Relaxed structures from a DFT study of interstitial H near the interface of HfO2 on GaAs(110)

They can include metastable forms and reference structures, such as a clean host or a free molecule. Learned potentials proposed many of the starting structures, and made any amorphous part.

A periodic cell (As48Ga48H5Hf39O78, net moment 1 μB), relaxed in r2SCAN:
218
Lattice="11.3358 0 0 0 12.0234 0 -0.0142 0.5917 27.5038" pbc="T T T"
As 6.682 11.578 0.002
Ga 8.354 2.477 0.074
As 1.249 0.091 0.317
As 6.865 4.421 0.276
Ga 2.833 2.03 0.438
As 1.317 4.02 0.426
Ga 8.655 10.246 0.513
Ga 2.649 10.133 0.586
Ga 8.53 6.118 0.663
As 1.275 8.064 0.716
As 7.335 8.207 0.722
Ga 2.612 6.016 0.796
Ga 5.767 0.056 2.262
As 9.844 2.155 2.254
Ga 0.027 0.2 2.422
As 4.298 2.062 2.421
Ga 5.66 4.122 2.42
As 4.243 10.145 2.437
Ga 0.013 4.052 2.491
As 4.298 6.146 2.516
Ga 5.675 8.171 2.545
As 9.974 6.091 2.587
As 9.954 10.226 2.565
Ga 11.248 8.172 2.705
Ga 8.515 2.131 4.335
As 7.077 0.135 4.362
As 1.482 4.112 4.445
As 7.075 4.117 4.43
As 1.428 0.17 4.451
Ga 2.924 2.115 4.457
Ga 2.855 6.148 4.513
Ga 8.474 6.12 4.518
As 7.099 8.159 4.522
Ga 2.829 10.174 4.459
Ga 8.491 10.185 4.519
As 1.439 8.153 4.581
Ga 5.688 0.142 6.386
As 9.919 2.149 6.369
Ga 0.023 4.139 6.417
Ga 0.013 0.159 6.471
As 4.275 2.135 6.487
Ga 5.678 4.141 6.457
As 9.926 6.14 6.486
As 4.28 6.158 6.506
Ga 5.675 8.176 6.506
As 4.252 10.176 6.456
As 9.94 10.168 6.502
Ga -0.002 8.153 6.554
Ga 8.509 2.16 8.381
As 1.456 4.165 8.399
As 7.112 12.16 8.38
Ga 2.842 2.142 8.482
As 7.083 4.155 8.464
Ga 2.864 6.17 8.514
Ga 8.502 6.159 8.48
As 1.443 8.161 8.525
As 7.097 8.18 8.497
Ga 2.833 10.19 8.467
Ga 8.542 10.166 8.516
As 1.406 12.182 8.503
As 9.973 2.19 10.354
Ga 0.061 4.185 10.383
Ga 5.671 12.176 10.352
As 4.236 2.14 10.493
Ga 5.624 4.163 10.452
As 4.259 6.195 10.539
As 9.931 6.159 10.466
Ga 0.052 8.129 10.544
Ga 5.645 8.221 10.474
As 9.996 10.147 10.521
As 4.199 10.204 10.486
Ga 0.02 12.195 10.556
As 7.275 12.181 12.214
Ga 8.492 2.273 12.267
As 1.52 4.164 12.346
As 7.027 4.189 12.444
Ga 8.383 6.209 12.369
As 7.024 8.226 12.472
Ga 8.566 10.121 12.504
Ga 2.74 10.204 12.509
Ga 2.906 2.126 12.591
As 1.457 8.111 12.579
As 1.367 12.226 12.648
Ga 2.968 6.139 12.667
Ga 5.669 12.105 13.935
As 10.012 2.34 14.217
Ga 11.32 4.499 14.16
As 9.672 6.247 14.413
Ga 11.176 8.204 14.418
As 4.155 10.233 14.425
Ga 5.692 4.168 14.528
Ga 5.649 8.254 14.524
As 4.342 2.07 14.57
Ga 11.127 12.233 14.631
As 9.792 10.201 14.68
As 4.3 6.189 14.765
H 8.964 2.385 15.309
O 1.163 5.066 15.428
O 6.497 11.699 15.591
H 6.595 8.487 15.743
O 7.027 4.147 15.95
O 0.406 8.039 16.311
O 0.087 0.741 16.512
Hf 4.372 11.958 16.616
Hf 8.33 5.642 16.73
Hf 1.565 6.279 16.82
O 8.664 7.934 17.203
O 9.069 3.85 17.307
Hf 10.245 9.101 17.319
O 6.532 6.33 17.423
Hf 7.238 11.642 17.379
O 3.09 1.22 17.473
O 5.861 1.225 17.458
O 2.738 10.783 17.474
Hf 10.397 2.363 17.638
Hf 6.928 2.896 17.613
O 3.234 7.523 17.622
O 8.537 1.342 17.69
O 2.889 4.95 17.71
O 5.095 3.814 17.843
O 5.382 10.543 17.776
O 8.986 10.693 17.813
O 0.233 5.56 18.04
Hf 4.636 5.977 17.997
Hf 1.302 12.222 18.058
O 1.087 2.498 18.196
Hf 3.214 3.053 18.378
Hf 3.709 9.327 18.471
O 8.721 5.995 18.732
O 0.079 10.456 18.664
Hf 7.422 7.614 18.911
O 10.639 7.977 19.043
O 10.817 0.97 19.13
O 5.278 7.801 19.217
O 7.251 11.836 19.485
O 7.16 3.257 19.649
Hf 10.552 5.976 19.633
Hf 9.324 11.738 19.599
O 10.427 3.495 19.668
O 2.159 9.104 19.856
O 7.695 9.317 19.875
O 1.935 0.705 19.987
O 4.348 2.173 20.036
O 2.259 3.777 20.048
O 4.913 5.266 19.971
O 4.202 10.414 20.213
Hf 0.725 2.442 20.434
Hf 0.168 9.198 20.36
Hf 6.28 10.521 20.64
O 7.248 6.86 20.807
Hf 8.785 3.428 20.913
O 8.934 1.286 20.972
Hf 5.533 3.487 20.957
O 0.677 6.419 21.035
O 10.139 10.645 21.081
Hf 3.497 0.618 21.24
O 9.408 5.321 21.207
Hf 5.258 6.835 21.247
O 3.288 7.106 21.438
Hf 2.274 5.196 21.55
O 5.431 12.142 21.612
O 10.053 8.079 21.668
Hf 3.129 9.204 21.734
O 5.293 8.866 21.864
O 0.17 1.31 22.087
O 0.902 3.727 22.111
O 7.226 4.376 22.107
O 4.113 4.311 22.237
O 1.143 8.965 22.225
O 7.546 10.897 22.333
O 2.9 1.896 22.586
Hf 8.182 6.307 22.553
O 3.064 11.093 22.577
O 5.94 2.352 22.696
Hf 9.205 9.611 22.733
O 9.338 3.024 22.833
Hf 9.673 0.927 22.865
Hf 0.222 7.289 23.049
O 5.865 6.546 23.166
O 7.745 8.306 23.321
O 1.802 5.929 23.373
Hf 6.271 12.312 23.401
O 10.008 6.09 23.566
Hf 0.958 2.446 23.745
O 10.034 11.173 23.803
Hf 5.804 8.682 23.9
O 3.531 8.841 23.934
Hf 4.241 3.074 23.956
Hf 7.618 3.24 23.985
O 7.917 1.187 24.056
O 10.259 8.624 24.173
O 5.537 10.635 24.283
O 4.604 0.991 24.491
O 7.817 5.393 24.459
O 10.723 1.476 24.616
Hf 3.429 11.415 24.567
O 1.724 12.46 24.679
O 2.444 3.237 24.839
O 4.023 5.07 24.781
O 0.21 4.258 24.865
O 5.944 3.565 25.008
Hf 5.833 5.722 25.188
O 0.877 7.288 25.161
Hf 9.855 5.162 25.33
Hf 2.049 5.276 25.279
O 0.954 9.893 25.339
Hf 11.304 11.695 25.406
O 5.686 7.661 25.554
O 8.871 3.462 25.707
Hf 2.552 8.557 25.66
Hf 10.726 8.596 26.084
O 3.414 10.326 26.314
O 3.11 6.789 26.424
O 9.734 6.814 26.574
O 9.989 10.436 26.603
H 3.881 2.595 26.794
H 6.453 8.75 27.007
H 7.513 1.581 27.353

A periodic cell (As48Ga48H5Hf39O78, charge +1), relaxed in r2SCAN:
218
Lattice="11.3358 0 0 0 12.0234 0 -0.0142 0.5917 27.5038" pbc="T T T"
Ga 8.217 2.272 0.096
As 1.22 0.056 0.329
As 6.89 4.366 0.274
As 1.239 4.111 0.448
Ga 8.701 10.36 0.468
Ga 8.496 6.157 0.609
As 7.332 8.314 0.635
Ga 2.686 10.124 0.588
As 1.278 8.086 0.72
Ga 2.63 6.055 0.815
Ga 2.474 2.075 0.859
Ga 5.864 0.149 2.184
As 9.797 2.181 2.208
As 4.323 2.123 2.431
Ga 5.671 4.215 2.408
As 4.311 10.235 2.387
Ga 11.309 0.222 2.456
Ga 11.247 4.113 2.527
As 4.31 6.22 2.517
Ga 5.71 8.24 2.504
As 9.915 6.165 2.567
As 9.939 10.239 2.557
Ga 11.255 8.203 2.711
Ga 8.502 2.159 4.323
As 1.422 0.211 4.445
As 7.063 0.177 4.352
As 7.064 4.148 4.426
As 1.452 4.166 4.429
Ga 2.863 10.239 4.423
Ga 2.894 2.168 4.479
Ga 2.85 6.197 4.511
Ga 8.453 6.163 4.523
As 7.089 8.202 4.508
Ga 8.482 10.225 4.518
As 1.458 8.213 4.567
As 9.916 2.186 6.349
Ga 5.678 0.174 6.385
Ga 0.013 4.18 6.423
As 4.243 10.213 6.444
Ga 0.005 0.194 6.476
As 4.269 2.173 6.485
Ga 5.673 4.179 6.459
As 4.27 6.189 6.501
As 9.924 6.184 6.473
Ga 0.002 8.198 6.544
Ga 5.661 8.211 6.495
As 9.933 10.206 6.494
Ga 8.504 2.187 8.369
As 1.449 4.193 8.397
As 7.107 12.189 8.371
As 1.399 0.185 8.501
Ga 2.831 2.169 8.486
As 7.082 4.184 8.457
Ga 2.855 6.197 8.515
Ga 8.499 6.192 8.474
As 1.436 8.188 8.519
As 7.087 8.208 8.483
Ga 2.822 10.216 8.463
Ga 8.533 10.193 8.513
As 9.966 2.207 10.342
Ga 5.666 12.194 10.349
Ga 0.052 4.203 10.382
As 4.233 2.159 10.489
Ga 5.62 4.182 10.45
As 4.255 6.212 10.533
As 9.924 6.178 10.46
Ga 0.043 8.148 10.541
Ga 5.639 8.239 10.469
As 4.194 10.222 10.476
As 9.987 10.165 10.516
Ga 0.01 12.213 10.556
As 7.269 12.189 12.211
Ga 8.486 2.281 12.26
As 1.515 4.173 12.34
As 7.023 4.198 12.441
Ga 8.377 6.219 12.367
As 7.018 8.234 12.467
Ga 8.56 10.127 12.505
Ga 2.731 10.214 12.503
Ga 2.901 2.136 12.591
As 1.452 8.119 12.572
As 1.36 12.236 12.643
Ga 2.962 6.147 12.662
Ga 5.664 12.109 13.934
As 10.007 2.334 14.209
Ga 11.313 4.492 14.156
As 9.668 6.244 14.41
Ga 11.174 8.198 14.415
As 4.149 10.234 14.418
Ga 5.688 4.167 14.527
Ga 5.643 8.254 14.521
As 4.335 2.072 14.573
Ga 11.12 12.227 14.628
As 9.787 10.195 14.683
As 4.294 6.189 14.761
H 8.952 2.389 15.293
O 1.153 5.045 15.432
O 6.489 11.689 15.592
H 6.592 8.484 15.739
O 7.026 4.136 15.952
O 0.41 8.021 16.311
O 0.087 0.73 16.514
Hf 4.377 11.941 16.616
Hf 8.334 5.623 16.729
Hf 1.572 6.26 16.815
O 8.67 7.904 17.21
O 9.075 3.83 17.306
Hf 10.249 9.075 17.321
O 6.538 6.314 17.43
Hf 7.243 11.624 17.375
O 3.093 1.201 17.475
O 5.867 1.208 17.465
O 2.739 10.764 17.478
Hf 10.402 2.342 17.637
Hf 6.936 2.877 17.611
O 3.245 7.503 17.629
O 8.545 1.32 17.689
O 2.899 4.927 17.702
O 5.386 10.525 17.781
O 8.986 10.665 17.813
O 5.106 3.793 17.86
O 0.25 5.545 18.049
Hf 4.644 5.957 18
Hf 1.305 12.206 18.057
O 1.092 2.479 18.203
Hf 3.217 3.035 18.376
Hf 3.712 9.31 18.469
O 8.726 5.963 18.741
O 0.073 10.438 18.675
Hf 7.435 7.586 18.921
O 10.822 0.954 19.135
O 10.64 7.951 19.051
O 5.289 7.778 19.234
O 7.263 11.81 19.488
Hf 10.556 5.944 19.635
Hf 9.338 11.707 19.59
O 7.174 3.233 19.652
O 10.436 3.481 19.681
O 2.16 9.077 19.858
O 7.706 9.287 19.889
O 1.938 0.684 19.99
O 4.351 2.149 20.044
O 4.918 5.244 19.979
O 2.262 3.759 20.05
O 4.204 10.386 20.215
Hf 0.732 2.421 20.439
Hf 0.17 9.17 20.363
Hf 6.284 10.493 20.631
O 7.262 6.83 20.823
Hf 8.791 3.403 20.924
Hf 5.544 3.466 20.943
O 8.947 1.265 20.975
O 0.677 6.387 21.049
O 10.136 10.612 21.083
Hf 3.502 0.592 21.235
O 9.42 5.293 21.229
Hf 5.27 6.816 21.247
Hf 2.278 5.171 21.548
O 3.296 7.076 21.455
O 5.433 12.109 21.616
O 10.047 8.038 21.681
Hf 3.127 9.172 21.73
O 5.293 8.841 21.88
O 0.186 1.289 22.098
O 0.928 3.695 22.137
O 7.228 4.341 22.114
O 4.116 4.279 22.235
O 1.143 8.927 22.231
O 7.537 10.852 22.339
O 2.906 1.868 22.597
Hf 8.193 6.266 22.569
O 3.057 11.065 22.564
O 5.946 2.319 22.701
Hf 9.199 9.579 22.727
Hf 9.685 0.911 22.858
O 9.335 3.001 22.858
Hf 0.211 7.251 23.053
O 5.881 6.509 23.173
O 7.752 8.268 23.342
O 1.801 5.898 23.384
Hf 6.274 12.27 23.403
O 10.012 6.047 23.615
Hf 0.987 2.405 23.767
O 10.046 11.146 23.789
Hf 4.238 3.044 23.925
Hf 5.817 8.654 23.906
O 3.533 8.843 23.948
O 7.925 1.14 24.047
Hf 7.601 3.183 23.992
O 10.258 8.602 24.178
O 5.553 10.603 24.313
O 4.596 0.948 24.485
O 7.825 5.322 24.477
Hf 3.43 11.361 24.548
O 10.737 1.451 24.619
O 1.736 12.427 24.685
O 4.017 5.044 24.771
O 2.478 3.175 24.918
O 0.219 4.21 24.9
O 5.923 3.528 25.013
Hf 5.833 5.69 25.169
O 0.885 7.269 25.173
Hf 2.053 5.247 25.271
O 0.967 9.862 25.331
Hf 9.835 5.076 25.364
Hf 11.299 11.655 25.37
O 5.669 7.62 25.557
Hf 2.558 8.531 25.666
O 8.826 3.371 25.787
Hf 10.733 8.563 26.075
O 3.419 10.308 26.324
O 3.099 6.751 26.438
H 4.05 2.06 26.631
O 9.744 6.766 26.563
O 10.018 10.43 26.596
H 4.539 2.556 26.905
H 6.406 8.887 26.951
As 7.052 0.698 27.487

A periodic cell (As48Ga48H5Hf39O78, charge +1), relaxed in r2SCAN:
218
Lattice="11.3358 0 0 0 12.0234 0 -0.0142 0.5917 27.5038" pbc="T T T"
Ga 8.216 2.271 0.095
As 1.22 0.056 0.328
As 6.889 4.365 0.274
As 1.239 4.112 0.448
Ga 8.701 10.36 0.468
Ga 8.495 6.156 0.61
As 7.332 8.313 0.635
Ga 2.685 10.124 0.588
As 1.277 8.087 0.72
Ga 2.629 6.056 0.814
Ga 2.473 2.074 0.857
Ga 5.863 0.149 2.184
As 9.796 2.181 2.207
As 4.322 2.123 2.431
Ga 5.67 4.215 2.408
As 4.311 10.235 2.387
Ga 11.308 0.222 2.455
Ga 11.246 4.113 2.527
As 4.309 6.22 2.517
Ga 5.709 8.24 2.504
As 9.914 6.164 2.567
As 9.939 10.238 2.557
Ga 11.254 8.202 2.711
Ga 8.501 2.159 4.322
As 1.421 0.211 4.445
As 7.062 0.177 4.352
As 7.063 4.148 4.426
As 1.451 4.166 4.429
Ga 2.862 10.239 4.423
Ga 2.893 2.168 4.479
Ga 2.849 6.197 4.511
Ga 8.452 6.163 4.523
As 7.088 8.202 4.508
Ga 8.481 10.225 4.517
As 1.457 8.213 4.567
As 9.915 2.186 6.349
Ga 5.677 0.174 6.385
Ga 0.012 4.18 6.423
As 4.242 10.213 6.444
Ga 0.004 0.194 6.476
As 4.267 2.173 6.485
Ga 5.672 4.179 6.459
As 4.269 6.189 6.501
As 9.923 6.184 6.473
Ga 0.001 8.198 6.544
Ga 5.66 8.211 6.494
As 9.931 10.206 6.493
Ga 8.502 2.187 8.369
As 1.448 4.193 8.397
As 7.106 12.189 8.371
As 1.398 0.185 8.501
Ga 2.83 2.169 8.486
As 7.081 4.184 8.457
Ga 2.854 6.197 8.515
Ga 8.498 6.192 8.474
As 1.434 8.188 8.519
As 7.085 8.208 8.483
Ga 2.821 10.216 8.462
Ga 8.532 10.193 8.513
As 9.965 2.208 10.342
Ga 5.664 12.194 10.349
Ga 0.051 4.203 10.382
As 4.232 2.159 10.489
Ga 5.619 4.182 10.45
As 4.254 6.212 10.533
As 9.922 6.178 10.461
Ga 0.042 8.148 10.541
Ga 5.638 8.24 10.469
As 4.192 10.222 10.476
As 9.986 10.165 10.516
Ga 0.009 12.213 10.555
As 7.268 12.189 12.21
Ga 8.485 2.281 12.259
As 1.514 4.173 12.34
As 7.022 4.198 12.441
Ga 8.375 6.219 12.367
As 7.017 8.235 12.467
Ga 8.559 10.127 12.505
Ga 2.73 10.215 12.503
Ga 2.9 2.136 12.591
As 1.451 8.12 12.572
As 1.359 12.236 12.643
Ga 2.961 6.147 12.662
Ga 5.663 12.109 13.934
As 10.005 2.335 14.209
Ga 11.312 4.493 14.155
As 9.667 6.244 14.409
Ga 11.173 8.199 14.415
As 4.149 10.235 14.418
Ga 5.687 4.167 14.527
Ga 5.642 8.254 14.521
As 4.335 2.072 14.573
Ga 11.119 12.228 14.628
As 9.786 10.195 14.683
As 4.293 6.19 14.761
H 8.95 2.389 15.293
O 1.152 5.046 15.432
O 6.488 11.69 15.592
H 6.59 8.485 15.74
O 7.025 4.137 15.951
O 0.409 8.022 16.311
O 0.086 0.731 16.514
Hf 4.376 11.942 16.616
Hf 8.333 5.624 16.729
Hf 1.571 6.261 16.815
O 8.669 7.906 17.209
O 9.073 3.831 17.305
Hf 10.248 9.076 17.321
O 6.537 6.315 17.43
Hf 7.242 11.625 17.375
O 3.092 1.202 17.474
O 5.866 1.208 17.464
O 2.738 10.765 17.478
Hf 10.401 2.343 17.636
Hf 6.936 2.878 17.61
O 3.244 7.504 17.629
O 8.543 1.321 17.689
O 2.898 4.929 17.702
O 5.384 10.526 17.781
O 8.985 10.666 17.812
O 5.104 3.794 17.859
O 0.249 5.546 18.049
Hf 4.643 5.959 18
Hf 1.304 12.207 18.057
O 1.091 2.48 18.203
Hf 3.216 3.036 18.376
Hf 3.711 9.311 18.468
O 8.725 5.964 18.741
O 0.072 10.439 18.674
Hf 7.434 7.587 18.921
O 10.822 0.955 19.135
O 10.639 7.953 19.05
O 5.287 7.779 19.234
O 7.262 11.811 19.488
Hf 10.555 5.945 19.635
Hf 9.337 11.709 19.59
O 7.173 3.234 19.651
O 10.435 3.482 19.68
O 2.159 9.078 19.858
O 7.704 9.288 19.889
O 1.938 0.686 19.989
O 4.35 2.15 20.044
O 2.261 3.76 20.05
O 4.917 5.245 19.978
O 4.203 10.387 20.215
Hf 0.731 2.422 20.439
Hf 0.169 9.172 20.363
Hf 6.283 10.495 20.631
O 7.261 6.831 20.823
Hf 8.79 3.404 20.923
Hf 5.543 3.468 20.943
O 8.947 1.266 20.975
O 0.676 6.388 21.049
O 10.135 10.614 21.083
Hf 3.502 0.592 21.235
O 9.419 5.294 21.228
Hf 5.269 6.817 21.246
Hf 2.277 5.172 21.548
O 3.295 7.077 21.455
O 5.432 12.11 21.616
O 10.046 8.039 21.681
Hf 3.126 9.173 21.73
O 5.292 8.842 21.879
O 0.186 1.289 22.098
O 0.928 3.695 22.137
O 7.227 4.342 22.113
O 4.115 4.28 22.234
O 1.142 8.928 22.231
O 7.535 10.853 22.339
O 2.906 1.869 22.598
Hf 8.192 6.267 22.568
O 3.056 11.066 22.564
O 5.944 2.32 22.701
Hf 9.197 9.58 22.726
Hf 9.685 0.912 22.858
O 9.335 3.003 22.857
Hf 0.211 7.252 23.053
O 5.88 6.51 23.172
O 7.751 8.268 23.342
O 1.8 5.899 23.384
Hf 6.273 12.271 23.403
O 10.011 6.047 23.614
Hf 0.987 2.405 23.767
O 10.045 11.147 23.788
Hf 4.237 3.045 23.925
Hf 5.816 8.656 23.905
O 3.532 8.844 23.948
O 7.925 1.142 24.046
Hf 7.6 3.185 23.991
O 10.256 8.603 24.178
O 5.551 10.604 24.313
O 4.596 0.95 24.488
O 7.825 5.323 24.476
Hf 3.429 11.363 24.548
O 10.736 1.452 24.619
O 1.734 12.427 24.685
O 4.016 5.046 24.77
O 2.477 3.176 24.919
O 0.218 4.211 24.9
O 5.923 3.531 25.011
Hf 5.832 5.692 25.168
O 0.884 7.269 25.173
Hf 2.052 5.248 25.271
O 0.967 9.862 25.331
Hf 9.834 5.077 25.363
Hf 11.298 11.655 25.369
O 5.668 7.622 25.557
Hf 2.557 8.532 25.665
O 8.824 3.372 25.786
Hf 10.732 8.563 26.075
O 3.418 10.309 26.324
O 3.098 6.752 26.437
H 4.105 2.048 26.642
O 9.743 6.766 26.563
O 10.018 10.43 26.596
H 4.535 2.602 26.904
H 6.405 8.884 26.952
As 7.052 0.696 27.487

A periodic cell (As48Ga48H5Hf39O78, charge +1), relaxed in r2SCAN:
218
Lattice="11.3358 0 0 0 12.0234 0 -0.0142 0.5917 27.5038" pbc="T T T"
Ga 8.214 2.273 0.091
As 1.22 0.059 0.325
As 6.888 4.368 0.271
As 1.237 4.115 0.445
Ga 8.7 10.363 0.465
Ga 8.495 6.159 0.607
As 7.331 8.316 0.632
Ga 2.684 10.128 0.585
As 1.276 8.09 0.717
Ga 2.628 6.059 0.811
Ga 2.473 2.078 0.853
Ga 5.862 0.152 2.18
As 9.795 2.183 2.204
As 4.32 2.125 2.429
Ga 5.669 4.217 2.405
As 4.31 10.238 2.384
Ga 11.307 0.225 2.452
Ga 11.245 4.115 2.524
As 4.308 6.222 2.514
Ga 5.708 8.242 2.501
As 9.914 6.167 2.565
As 9.939 10.241 2.554
Ga 11.254 8.205 2.708
As 7.061 0.179 4.349
Ga 8.5 2.162 4.319
As 1.42 0.213 4.442
As 1.45 4.169 4.426
As 7.063 4.151 4.423
Ga 2.861 10.241 4.419
Ga 2.892 2.171 4.476
Ga 2.849 6.2 4.508
Ga 8.451 6.166 4.52
As 7.088 8.204 4.505
Ga 8.48 10.228 4.514
As 1.457 8.215 4.564
As 9.914 2.188 6.346
Ga 5.676 0.177 6.382
Ga 0.011 4.182 6.42
As 4.241 10.216 6.44
Ga 0.003 0.197 6.473
As 4.267 2.176 6.483
Ga 5.671 4.181 6.456
As 4.269 6.191 6.498
As 9.922 6.186 6.47
Ga 0 8.2 6.541
Ga 5.659 8.214 6.491
As 9.931 10.208 6.49
Ga 8.502 2.19 8.366
As 1.447 4.195 8.394
As 7.105 12.192 8.368
As 1.397 0.187 8.498
Ga 2.829 2.172 8.483
As 7.08 4.187 8.454
Ga 2.854 6.199 8.512
Ga 8.497 6.195 8.471
As 1.434 8.191 8.516
As 7.085 8.211 8.48
Ga 2.82 10.219 8.459
Ga 8.531 10.195 8.51
As 9.964 2.21 10.339
Ga 5.664 12.197 10.346
Ga 0.05 4.206 10.379
Ga 5.618 4.185 10.447
As 4.231 2.162 10.486
As 4.253 6.215 10.53
As 9.921 6.18 10.457
Ga 0.042 8.15 10.538
Ga 5.637 8.242 10.466
As 4.192 10.225 10.473
As 9.986 10.168 10.513
Ga 0.008 12.216 10.552
As 7.267 12.192 12.208
Ga 8.484 2.284 12.256
As 1.513 4.176 12.337
As 7.021 4.201 12.438
Ga 8.374 6.222 12.364
As 7.016 8.238 12.464
Ga 8.558 10.13 12.502
Ga 2.73 10.218 12.5
Ga 2.899 2.139 12.588
As 1.45 8.123 12.569
As 1.359 12.239 12.64
Ga 2.96 6.15 12.659
Ga 5.662 12.113 13.931
As 10.005 2.338 14.206
Ga 11.311 4.496 14.152
As 9.667 6.248 14.406
Ga 11.172 8.203 14.412
As 4.148 10.238 14.415
Ga 5.686 4.17 14.524
Ga 5.641 8.258 14.518
As 4.334 2.076 14.57
Ga 11.118 12.231 14.625
As 9.786 10.199 14.68
As 4.293 6.193 14.758
H 8.95 2.392 15.291
O 1.151 5.049 15.429
O 6.488 11.693 15.589
H 6.59 8.488 15.737
O 7.025 4.14 15.948
O 0.408 8.026 16.308
O 0.086 0.734 16.511
Hf 4.375 11.946 16.613
Hf 8.332 5.627 16.726
Hf 1.57 6.265 16.811
O 8.668 7.909 17.206
O 9.073 3.835 17.302
Hf 10.247 9.079 17.318
O 6.536 6.319 17.427
Hf 7.241 11.629 17.372
O 3.091 1.206 17.471
O 5.865 1.212 17.461
O 2.737 10.769 17.475
Hf 10.4 2.347 17.633
Hf 6.935 2.882 17.607
O 3.243 7.508 17.626
O 8.543 1.324 17.685
O 2.897 4.932 17.699
O 5.384 10.529 17.778
O 8.984 10.669 17.809
O 5.104 3.798 17.856
O 0.248 5.55 18.047
Hf 4.642 5.962 17.997
Hf 1.304 12.211 18.054
O 1.09 2.483 18.199
Hf 3.215 3.04 18.372
Hf 3.711 9.315 18.465
O 8.724 5.968 18.738
O 0.071 10.443 18.672
Hf 7.434 7.59 18.918
O 10.638 7.956 19.048
O 10.821 0.959 19.132
O 5.287 7.783 19.231
O 7.262 11.814 19.485
O 7.172 3.238 19.648
Hf 10.554 5.949 19.632
Hf 9.337 11.712 19.587
O 10.434 3.486 19.677
O 2.158 9.082 19.855
O 7.704 9.292 19.886
O 1.937 0.689 19.986
O 4.349 2.154 20.04
O 2.26 3.764 20.047
O 4.916 5.249 19.975
O 4.202 10.391 20.212
Hf 0.73 2.426 20.436
Hf 0.168 9.175 20.36
Hf 6.283 10.498 20.628
O 7.26 6.835 20.82
Hf 8.79 3.407 20.92
Hf 5.542 3.471 20.94
O 8.946 1.27 20.972
O 0.675 6.391 21.046
O 10.134 10.617 21.08
Hf 3.501 0.596 21.232
O 9.418 5.298 21.225
Hf 5.268 6.821 21.243
Hf 2.276 5.176 21.545
O 3.294 7.08 21.452
O 5.432 12.114 21.612
O 10.045 8.043 21.678
Hf 3.125 9.176 21.727
O 5.291 8.845 21.877
O 0.185 1.293 22.095
O 0.928 3.699 22.134
O 7.226 4.346 22.11
O 4.114 4.284 22.231
O 1.141 8.932 22.228
O 7.535 10.856 22.336
O 2.905 1.872 22.595
Hf 8.191 6.27 22.566
O 3.055 11.07 22.561
O 5.943 2.323 22.698
Hf 9.197 9.584 22.723
Hf 9.684 0.916 22.854
O 9.334 3.006 22.854
Hf 0.21 7.256 23.05
O 5.88 6.513 23.169
O 7.75 8.272 23.339
O 1.799 5.902 23.381
Hf 6.272 12.275 23.399
O 10.01 6.051 23.611
Hf 0.987 2.408 23.764
O 10.044 11.15 23.785
Hf 4.236 3.048 23.922
Hf 5.815 8.66 23.903
O 3.531 8.848 23.945
O 7.924 1.145 24.043
Hf 7.599 3.188 23.988
O 10.255 8.606 24.175
O 5.551 10.608 24.31
O 4.595 0.953 24.485
O 7.824 5.327 24.473
Hf 3.429 11.366 24.545
O 10.735 1.455 24.615
O 1.734 12.43 24.681
O 4.015 5.049 24.767
O 2.476 3.179 24.916
O 0.217 4.214 24.897
O 5.922 3.535 25.007
Hf 5.831 5.696 25.165
O 0.883 7.273 25.17
Hf 2.051 5.251 25.268
O 0.965 9.865 25.328
Hf 9.834 5.08 25.361
Hf 11.297 11.658 25.366
O 5.667 7.625 25.554
Hf 2.557 8.536 25.662
O 8.823 3.375 25.783
Hf 10.731 8.566 26.072
O 3.417 10.313 26.321
O 3.097 6.755 26.434
H 4.122 2.046 26.643
O 9.742 6.769 26.56
O 10.017 10.433 26.593
H 4.531 2.615 26.902
H 6.405 8.887 26.949
As 7.05 0.698 27.483
